Calculated properties

* perovskite SrHfO$_3$ supercell of 8 formula units with 1 Hf replaced by Mg and another 2 by Nb, lowest arrangement found, stress-free, space group P-1, pseudocubic axes a ≤ b ≤ c: r²SCAN+rVV10 (remark: not checked against measurements) a 4.040 Å, b 4.041 Å, c-axis lattice constant 4.048 Å, V/Z 66.10 Å3, average inter-octahedral bond angle at the shared anions 159.9 degrees, maximum lattice angle deviation from 90° 0.1 degrees
* the gas-phase ligand exchange Cu(acac)2 + AlH3 → CuH(acac) + AlH2(acac), acac: acetylacetonate: PBE0-D3(BJ)//ωB97X-D3(BJ) (remark: not checked against measurements) enthalpy of reaction at 298 K -108.9 kJ mol⁻¹
* bulk solid phase of HfF$_4$ [C2/c], etch reaction HfF4(s) + 2 H(Me2amd)(g) → HfF2(Me2amd)2(g) + 2 HF(g) (Me2amd = N,N'-dimethylacetamidinate): ωB97M-V//r²SCAN+rVV10 (remark: only r2SCAN+rVV10 has a lab check's verdict) overall reaction energy per atom removed 3.30 eV
* zinc-blende ZnTe, Cd substitutional on Zn (Cd$_{\mathrm{Zn}}$), neutral, 1e20 defects/cm³: PBEsol (partly with r²SCAN force constants) + T-matrix and Boltzmann transport (remark: the same calculation in r2SCAN missed its lab check; a lower structure may have been missed; this charge state may not be the stable one) mean phonon-defect scattering rate τ⁻¹ at a frequency of 0.5 THz 0.036 ns⁻¹, mean phonon-defect scattering rate τ⁻¹ at a frequency of 1 THz 4.1 ns⁻¹, mean phonon-defect scattering rate τ⁻¹ at a frequency of 1.5 THz 33 ns⁻¹, mean phonon-defect scattering rate τ⁻¹ at a frequency of 2 THz 17 ns⁻¹
* gaseous GeCl4(PMe3)⁻, doublet, anion of: tetrachloro(trimethylphosphine)germanium: ωB97X-D3(BJ) largest angle subtended at Ge by Cl and P 179 degrees
* single ruthenium adatom on suspended monolayer MoSe$_2$ (1H polytype) without defects: RPBE on r²SCAN+rVV10 geometries (remark: the same calculation in r2SCAN+rVV10 missed its lab check; a lower state that displaces an atom of the sheet isn't counted) E$_{ads}$ at the most favorable site, referenced to the isolated atom, positive for binding 1.91 eV
* Al [Fm-3m, #225], freestanding 0.69-nm-thick (111)-oriented thin film, 3 atomic layers, with 7.3 O atoms/nm² adsorbed in an ordered layer on the top face: r2SCAN (remark: this method missed its lab check on elements' work functions) electron work function W, mean of the top and bottom sides 4.10 eV
* cubic diamond (C), substitutional B dopant adjacent to a vacancy (B$_{\mathrm{C}}$–V$_{\mathrm{C}}$), in its lowest form at each charge: DD-r²SCAN lowest of the three principal elastic dipole components, charge -1, Fermi level pinned to the VBM (positive = lattice dilation) -8.4 eV, middle eigenvalue of the elastic dipole tensor, charge state -1, E$_F$ at the valence band maximum (positive for lattice expansion) 9.6 eV, maximum eigenvalue of the elastic dipole tensor P$_{ij}$ for q = -1 and E$_F$ = E$_{VBM}$ (positive = expansive) 9.6 eV
* dissociation of adsorbed CH$_2$NCH$_2$ into adsorbed CH$_2$NCH and H on the Al/Co-terminated CoAl(110) surface: RPBE//rev-vdW-DF2 E$_a$ from the adsorbed reactant 0.61 eV
* 6-atom silver nucleus on the clean ZrN(100) surface, lowest form found, unreacted with the surface: r²SCAN+rVV10 (remark: this method missed its lab check; a larger cell may hold a lower, longer shape) energy released per atom when isolated adatoms aggregate into the cluster (positive if exothermic) 0.40 eV, per-atom energy with the bulk metal as zero 0.65 eV, energy released per atom on forming the adsorbed cluster from free gas-phase atoms (positive if exothermic) 2.52 eV, fragmentation energy, N → 4 + 2 atoms, both fragments adsorbed 0.95 eV, fragmentation energy, N → 3 + 3 atoms, both fragments adsorbed 1.19 eV
* CsCl-type AgZn: PBEsol a 3.117 Å [observed: a = 3.16 Å (β', B2, medium-temperature phase)]
* CsCl-type RhGa, r2SCAN structure: LAK + Boltzmann transport with a constant relaxation time (remark: the same calculation in r2SCAN missed its lab check on Hall coefficients for a constant mean free path; the mean Hall coefficient's sign depends on the scattering that is assumed) 295 K ordinary Hall coeff. (low field, − for electrons, + for holes) 1.10 ×10⁻¹⁰ m³/C
* amorphous InGaO_x (In/Ga = 3/1), Ga atom (bonded to 4 O; 3.86 Å from the defect) at an O vacancy (charge +2; the missing O was bonded to 4 In; nearest metals In at 2.3 Å, In at 2.3 Å, In at 2.5 Å, In at 3.0 Å and In at 3.2 Å): HSE06 on r²SCAN geometries (remark: such values missed their lab check; a learned potential made the glass; includes a lasting rearrangement of the glass) ⁷¹Ga quadrupolar coupling constant C_Q 19.5 MHz
* product complex of the gas-phase silylation Ir(Me-amd)(CO)2 + SiH4 → Ir(SiH3)(CO)2 + HMe-amd, singlet; HMe-amd: N,N'-dimethylacetamidine, Me-amd: N,N'-dimethylacetamidinate: ωB97X-D3(BJ) entropy minus the summed entropies of the isolated reactants, all at 1 bar and 298 K -143.1 J/(mol K), C–Si distance for the extra bond between the two reactants 2.98 Å, Mayer bond order for the additional inter-reactant C-Si bond 0.13, net charge of the first reactant fragment from Hirshfeld population analysis 0.08 e
* amorphous In-Ga-Zn oxide (In:Ga:Zn = 1:3:2), O atom (neighbours Ga at 1.89 Å (which has 4 O), Ga at 1.95 Å (3 O), In at 2.24 Å (6 O), In at 2.32 Å (6 O); 3.28 Å from the defect) at an O vacancy holding one H (charge 0; as H on metal; the missing O was bonded to 2 Ga and 1 Zn; nearest metals Ga at 1.7 Å, Zn at 1.9 Å, Ga at 1.9 Å, Ga at 2.9 Å and Zn at 3.5 Å): LAK on r²SCAN geometries (remark: a learned potential made the glass; this form is never the stable one in HSE06) l = 0 component of the spin population in the atom's PAW augmentation sphere 0.008 electrons, n$_p$↑ − n$_p$↓ within the atomic PAW sphere 0.061 electrons
* gas-phase dissociation AlH(NEtMe)⁻ → AlH + NEtMe⁻: ωB97M-V//ωB97X-D3(BJ) (remark: not checked against measurements) energy change on dissociation at 0 K 2.85 eV
* aqueous conversion of [NbO(H3SiO4)(OH)3(H2O)]⁻ (distorted octahedral, singlet, ligand bound by 1 O, protonated at O ×3) to [NbO(H2SiO4)(OH)2(H2O)]⁻ (octahedral, singlet, ligand bound by 2 O, protonated at O ×2), balanced by liquid water; ligand, in any protonation state: silicate: r²SCAN-D4/SMD//B3LYP-D4 with no outer waters (remark: not checked against measurements) standard Gibbs energy change at 25 °C 16.1 kJ mol⁻¹
* 2H-AlN, Ca substitutional on Al (Ca$_{\mathrm{Al}}$), net spin 1 μB at charge 0 and 0 μB at charge -1: r2SCAN (remark: such energies were too low in their lab check) vertical emission energy for radiative electron capture at charge state 0 3.66 eV, vertical photoionisation energy for electron release from charge state -1 4.71 eV, vertical emission energy for radiative hole capture at charge state -1 0.20 eV, optical ionization energy (vertical) for hole detrapping from charge 0 1.25 eV
* amorphous In-Ga-Zn-O (In:Ga:Zn = 2:3:1), Ga atom (neighbours O at 1.84, 1.85 and 1.96 Å; nearest metal Ga at 2.88 Å; 1.8 Å from the defect) with the most spin in its sphere at an O vacancy (charge +1; the missing O was bonded to 1 In and 2 Ga; nearest metals Ga at 1.8 Å, In at 2.3 Å, Ga at 2.6 Å, Ga at 3.4 Å and Ga at 3.8 Å): r2SCAN (remark: not checked against measurements; a learned potential made the glass; this method's Ga and In couplings were 30 to 70% too small in two measured radicals; the isotropic part lacks core polarization; this form is never the stable one in HSE06) a$_{iso}$ for ⁶⁹Ga 2474 MHz, smallest-magnitude principal value of the ⁶⁹Ga hyperfine tensor 2408 MHz, principal value of A(⁶⁹Ga) with the second-largest magnitude 2409 MHz, ⁶⁹Ga hyperfine tensor eigenvalue of greatest magnitude 2604 MHz
* O-precovered Ru(0001) (0.25 ML, hcp sites, 2×2), Cl atom (bonded to 3 Ru of the surface) of reacted SiHCl3 (split into Cl2Si (on O and Ru), H (on Ru) and Cl (on Ru)), coverage 0.99 per nm²: r²SCAN ΔSCF on r²SCAN+rVV10 geometries (remark: not checked against measurements; other products may be lower) ΔBE(Cl 2p3/2) vs. Cl bonded to Si in SiHCl$_3$(g) (adsorbate-free surface work function Φ added) -2.76 eV, initial-state contribution to the Cl 2p3/2 core-level shift relative to Cl bonded to Si in gas-phase SiHCl$_3$, with the work function of the adsorbate-free surface added 0.79 eV, Cl 2p3/2 core-level shift minus its initial-state part, both relative to Cl bonded to Si in gas-phase SiHCl$_3$ and with the adsorbate-free surface work function added -3.55 eV
* Ru-Al compound RuAl [Pm-3m, #221], Pd substituting for Al at the unstable stacking fault for [001] slip on the (110) plane: r2SCAN (remark: not checked against measurements; the reference site may not be converged; this method probably overstates the magnetism; the straight path's top, though a path that relaxes sideways is lower) ΔE$_{seg}$ (site adjacent to the fault plane, nearest position, negative = segregation favored) 0.729 eV, minimum segregation energy among sites near the fault, negative if attractive -0.083 eV
* the reaction HCOOH* + Cl* → HCOO* + HCl* on Ir(111): harmonic transition-state theory on RPBE//rev-vdW-DF2 log10 of the forward rate constant in s⁻¹ at 200 °C, per site at unit coverages 8.8, log10 of the forward rate constant in s⁻¹ at 300 °C, per site at unit coverages 9.4, log10 of the forward rate constant in s⁻¹ at 400 °C, per site at unit coverages 9.8
* P42/nmc Hf$_{0.5}$Zr$_{0.5}$O$_2$ containing 3.12 cation% Mg, compensating O vacancies on 1.56% and further uncompensated O vacancies on 3.12% of the O sites, stress-free, one quasi-random Zr16Hf15MgO61 cell: HSE06 (remark: not checked against measurements; the tetragonal cell is distorted, and is tetragonal only on average) calculated bandgap (counting any defect levels) 1.7 eV
* amorphous In-Zn oxide (In:Zn = 1:3), Zn atom (neighbours O at 1.90, 1.93 and 1.96 Å; nearest metal Zn at 2.83 Å; 2.27 Å from the defect) at an O vacancy (charge +2; the missing O was bonded to 1 In and 3 Zn; nearest metals Zn at 2.1 Å, In at 2.2 Å, Zn at 2.3 Å, Zn at 2.4 Å and In at 3.4 Å): r²SCAN ΔSCF (remark: not checked against measurements; a learned potential made the glass; includes a lasting rearrangement of the glass; without the cell's charged background, about 0.2 eV higher per unit of positive charge) Zn 2p XPS binding energy shift vs. the mean over Zn atoms in the defect-free film 0.53 eV
* amorphous In-Ga-Zn-O (In:Ga:Zn = 3:2:1), O vacancy holding one H (charge 0; as H on metal; the missing O was bonded to 1 Ga and 3 Zn; nearest metals Zn at 1.7 Å, Ga at 1.8 Å, Zn at 2.0 Å, In at 3.2 Å and Ga at 3.5 Å): LAK on r²SCAN geometries (remark: not checked against measurements; a learned potential made the glass; this form is never the stable one in HSE06) root-mean-square width of the entire electron spin resonance spectrum arising from indium, gallium and hydrogen hyperfine interactions 67.9 mT, root-mean-square width of the entire electron spin resonance spectrum arising from indium, gallium and hydrogen hyperfine interactions (neglecting the nucleus that broadens it most) 6.8 mT, spin participation number divided by the number of atoms in the cell (N ≈ 170) 0.041
* monoclinic HfO$_2$, Cu substitutional on Hf (Cu$_{\mathrm{Hf}}$), charge 0, spin 1/2, about C1 symmetry, nucleus: Hf with 7 O at 2.04 to 2.24 Å, 2.09 Å from the atom with the most spin: r²SCAN on HSE06 geometries (remark: a lower, rearranged state exists) net spin within the atom's Voronoi cell -0.009 electrons
* gaseous HfH2F, name: fluorodihydridohafnium: ωB97X-D3(BJ) (remark: a structure keeps a stray imaginary mode) zero-point energy 0.305 eV
* bare (111) face of copper, reaction Mo(CO)6 → Mo(CO)5* + CO*, 0.88 nm² cell, gas at 10 Pa: transition-state theory on r²SCAN+rVV10 (remark: this method missed its lab check on sticking probabilities; no saddle was found) log10 of the site-normalized forward reaction rate in s⁻¹ at 250 °C, treating the reaction as irreversible 4.2
* m-ZrO$_2$, La substitutional on Zr (La$_{\mathrm{Zr}}$), charge +2, spin 3/2, about C1 symmetry, nucleus: O with 3 Zr at 2.16 to 2.30 Å and 1 O at 2.39 Å, with the most spin: HSE06 (remark: a lower, rearranged state exists) N$_p$↑ − N$_p$↓ in the atom's PAW sphere 0.659 electrons
* Si$_{32}$C$_{16}$O$_{48}$H$_{32}$ model of organosilicate glass (SiCOH) in which one bridge in four is CH$_2$, reaction Si-C + HCl → Si-Cl + H-C of one molecule with one Si-C bond, at one 1.87 Å bond picked for a low transition state, with the attacked Si bonded to 2 O and 2 C, and the leaving C to 2 H and 2 Si at angles of 109°, 110° and 111° to the bond: PBE0-D3(BJ) on r²SCAN+rVV10 geometries (remark: not checked against measurements; the glass is a bond-switching model) energy of the unreacted molecule adjacent to the bond vs. the isolated molecule and guest-free glass -0.51 eV
* intermediate in the aqueous cleavage of the Si-O bond of Si(OH)2-O in the ring Si(OH)2O(SiH2O) (a cluster model of strained SiO2) by water (helped by H3PO4), 3 further explicit waters, etchant at 1 mol/L, associative path; at this point: adduct: ωB97M-V/SMD//B3LYP-D4 Wiberg bond order (WBO) of the silicon–oxygen bond to the leaving group 0.54, IAO charge on the central Si atom 1.87 e, leaving-oxygen IAO charge -1.07 e
* gas-phase dissociation SiMe3I → SiMe2I + CH3: ωB97M-V//ωB97X-D3(BJ) (remark: not checked against measurements) dissociation energy at 0 K 3.96 eV